DFT results

Q: What does r2SCAN+rVV10 give for C<sub>10</sub>H<sub>16</sub>N<sub>2</sub>O<sub>8</sub>Pd in No. 1?
A: The energy above hull is 139 meV/atom, the cohesive energy is 4.67 eV/atom and the density is 2.17 g/cm³.

Task: estimate the r2SCAN result for La3NiPt2ZnSn2 in Amm2.
Answer: electrons per atom (filled shells, La 5d) 2.3, band centre from the Fermi level (filled shells, La 5d) -2.55 eV, electrons per atom (filled shells, La 4f) 0.2, band centre from the Fermi level (filled shells, La 4f) -1.92 eV, electrons per atom (filled shells, Ni 3d) 8.9 and band centre from the Fermi level (filled shells, Ni 3d) -1.64 eV

Task: estimate the r2SCAN result for the strontium magnesium iridium arsenide Sr<sub>2</sub>MgIr<sub>3</sub>As<sub>4</sub> in No. 115.
Answer: interband ε2 (3 eV) 6.0 and interband ε2 (5 eV) 7.5

Task: estimate the r2SCAN result for BaMg2Cu in Cmcm.
Answer: nearest neighbours (Mg–Cu) 2.81 Å and nearest neighbours (Ba–Cu) 3.24 Å

Task: estimate the r2SCAN result for ZrPt<sub>4</sub>Zn<sub>3</sub> intermetallic in No. 51.
Answer: interband ε2 (3 eV) 16 and interband ε2 (5 eV) 9.2

Task: estimate the r2SCAN result for Sr<sub>2</sub>Pd<sub>4</sub>Sb<sub>3</sub>As in No. 115.
Answer: volume 22.7 Å³ per atom

Task: estimate the r2SCAN+rVV10 result for C<sub>14</sub>H<sub>20</sub>Co<sub>3</sub>N<sub>22</sub>O<sub>10</sub> in No. 2.
Answer: other spins edge below the valence band top 0.19 eV and other spins edge above the conduction band bottom 0.93 eV

Task: estimate the r2SCAN+rVV10 result for the cesium protactinium neptunium telluride Cs<sub>3</sub>PaNp<sub>2</sub>Te<sub>6</sub> in No. 12.
Answer: magnetisation 0.24 T and spin polarisation at Fermi level 99 %

Task: estimate the r2SCAN result for the barium yttrium tin oxide Ba<sub>4</sub>YSn<sub>3</sub>O<sub>12</sub> in No. 229.
Answer: permittivity at 633 nm (ε1) 3.3 and permittivity at 633 nm (ε2) 0.13

Q: What does r2SCAN+rVV10 give for RbBa2PuBr8 in Pmmm?
A: The nearest neighbours (Pu–Br) is 2.96 Å, the nearest neighbours (Ba–Br) is 3.18 Å and the nearest neighbours (Rb–Br) is 3.33 Å.

Q: What does r2SCAN give for CaZnGa intermetallic in No. 194?
A: The states at the Fermi level is 0.40 per eV per atom.

Task: estimate the r2SCAN result for CsAcTa2O7 in P4/mmm.
Answer: electrons per atom (filled shells, Cs 5p) 6.0, band centre from the valence band top (filled shells, Cs 5p) -6.21 eV, electrons per atom (filled shells, Ac 6d) 1.0, band centre from the valence band top (filled shells, Ac 6d) -2.65 eV, electrons per atom (filled shells, Ac 5f) 0.4 and band centre from the valence band top (filled shells, Ac 5f) -2.20 eV

Task: estimate the r2SCAN+U+rVV10 result for the potassium yttrium chromium chloride KYCrCl<sub>6</sub> in No. 15.
Answer: mean Bader basin volume (K) 21.7 Å³, mean Bader basin volume (Y) 13.9 Å³, mean Bader basin volume (Cr) 11.6 Å³ and mean Bader basin volume (Cl) 34.1 Å³

Task: estimate the r2SCAN+rVV10 result for the rubidium barium protactinium sulfide RbBaPaS<sub>4</sub> in No. 107.
Answer: band centre from the valence band top (filled shells, Pa 5f) -1.30 eV, electrons per atom (filled shells, S 3p) 4.7 and band centre from the valence band top (filled shells, S 3p) -1.65 eV

Q: What does r2SCAN+U+rVV10 give for the cobalt tungsten chloride CoW<sub>2</sub>Cl<sub>10</sub> in No. 9?
A: The field gradient Vzz (Co) is 8.61 ×10²¹ V/m², the field gradient's asymmetry (Co) is 0.17, the quadrupole coupling size (Co) is 87.5 MHz and the highest NQR line (Co) is 18.7 MHz.

Task: estimate the r2SCAN+rVV10 shifted to the HSE06 gap result for Ag2CdSnSe3S in Cm.
Answer: refractive index at long wavelengths 2.79, electronic permittivity 7.80, refractive index at 589 nm 2.90, birefringence at long wavelengths 0.087, birefringence at 589 nm 0.260 and onset of direct absorption at 1 per μm 0.87 eV